Computed values

[PBEsol on HSE06 geometries] quartz (silica) in P3₂21, #154, F(O)–Mg(Si) center, charge 0, spin 1/2, about C1 symmetry, nucleus: F with 1 Si at 1.63 Å and 1 Mg at 1.95 Å, part of the defect, 2.98 Å from the atom with the most spin (remark: HSE06, which gave the structure, may spread the hole too far; in a test radical the isotropic part was over 25% off the all-electron value): isotropic ¹⁹F hyperfine coupling constant = -3.52 MHz, ¹⁹F axial hyperfine parameter (A∥ − a_iso)/2 = 1.58 MHz